{"formula": "Na(NO₃)₂(O₂)", "sg": "P1̄", "xc": "r2SCAN+rVV10", "calculated minimum direct band gap [eV]": 0.47}